Computed values

compound & space group & functional & result \\
\hline
Ag2GaVTe4 & I-4 & DFT (LDA) & lattice constant a 6.150 Å; lattice constant c 12.12 Å; density 6.135 g/cm³; mean distance to the nearest neighbour 2.612 Å; shortest distance from V to its first shell of neighbours 2.572 Å; longest distance from V to its first shell of neighbours 2.572 Å \\
monoclinic ordered Hf$_{0.25}$Zr$_{0.25}$Ti$_{0.5}$Si & Pm & DFT (LDA) & lattice constant a 5.083 Å; lattice constant b 3.664 Å; lattice constant c 6.620 Å; density 6.435 g/cm³; mean distance to the nearest neighbour 2.500 Å; β of the conventional cell 90.11 ° \\